Task: estimate the r2SCAN+rVV10 result for Ta$_{3}$TeI$_{3}$Br$_{4}$ [P3m1, No. 156].
Answer: conduction-band effective mass 1.90 m_e

Q: What does r2SCAN+rVV10 give for RbTl5Cl6 [C2/m]?
A: The conduction-band effective mass is 0.48 m_e.

Q: What does r2SCAN+rVV10 give for GeSb (germanium antimonide) [C2/m, No. 12]?
A: The conduction-band effective mass is 0.30 m_e.

Q: What does r2SCAN+U+rVV10 give for MnFe$_{2}$I$_{8}$ [C2/m, No. 12]?
A: The conduction-band effective mass is 4.70 m_e.

Task: estimate the r2SCAN+rVV10 result for Tl$_{3}$Sn$_{2}$TaS$_{6}$ [C2/m, No. 12].
Answer: conduction-band effective mass 1.00 m_e

Task: estimate the r²SCAN result for calcite-type aluminum orthoborate [R-3c, No. 167].
Answer: conduction-band effective mass 1.00 m_e

Task: estimate the r²SCAN result for BaZn(SeO$_{3}$)$_{2}$ [P2$_{1}$/c, No. 14].
Answer: conduction-band effective mass 2.70 m_e

Q: What does r2SCAN+rVV10 give for C10H8Cl3N3OS [P-1]?
A: The conduction-band effective mass is 4.60 m_e.

Task: estimate the r²SCAN result for Na$_{3}$AuS$_{2}$ [R-3c, No. 167].
Answer: conduction-band effective mass 0.47 m_e

Task: estimate the r²SCAN result for YAgCdF$_{6}$ [P4$_{2}$nm, No. 102].
Answer: conduction-band effective mass 0.57 m_e

Task: estimate the r2SCAN+U result for MnFeNb$_{4}$O$_{12}$ [P2$_{1}$, No. 4].
Answer: conduction-band effective mass 14.00 m_e

Task: estimate the r2SCAN+rVV10 result for C$_{24}$H$_{26}$N$_{2}$O$_{14}$Zn$_{2}$ [P-1, No. 2].
Answer: conduction-band effective mass 30.00 m_e